Ag2BaSiSe3S in P1 was studied in r2SCAN+rVV10 and r2SCAN (remark: signs depend on the cell's orientation), where its piezoelectric stress coefficient (e31) equals -0.06 C/m², its piezoelectric stress coefficient (e32) equals 0.13 C/m², its piezoelectric stress coefficient (e33) equals 0.07 C/m², its piezoelectric stress coefficient (e34) equals -0.01 C/m², its piezoelectric stress coefficient (e35) equals -0.05 C/m² and its piezoelectric stress coefficient (e36) equals -0.02 C/m².
Y4Na5Si4O16F in I-4 was studied in r2SCAN (remark: signs depend on the cell's orientation), where its piezoelectric stress coefficient (e14) equals -0.07 C/m², its piezoelectric stress coefficient (e15) equals -0.02 C/m², its piezoelectric stress coefficient (e31) equals -0.26 C/m² and its piezoelectric stress coefficient (e36) equals -0.13 C/m².
Within r2SCAN, CdAg2SiSeS3 in Cm (remark: signs depend on the cell's orientation) is found to have a piezoelectric stress coefficient (e11) of 0.01 C/m², a piezoelectric stress coefficient (e12) of 0.08 C/m², a piezoelectric stress coefficient (e13) of 0.05 C/m², a piezoelectric stress coefficient (e15) of 0.31 C/m², a piezoelectric stress coefficient (e24) of -0.30 C/m² and a piezoelectric stress coefficient (e26) of 0.00 C/m².
AlGaMgTe2Se2 in P1 was studied in r2SCAN+rVV10 and r2SCAN (remark: signs depend on the cell's orientation), where its piezoelectric stress coefficient (e11) equals -0.04 C/m², its piezoelectric stress coefficient (e12) equals -0.01 C/m², its piezoelectric stress coefficient (e13) equals -0.05 C/m², its piezoelectric stress coefficient (e14) equals 0.10 C/m², its piezoelectric stress coefficient (e15) equals 0.02 C/m² and its piezoelectric stress coefficient (e16) equals -0.01 C/m².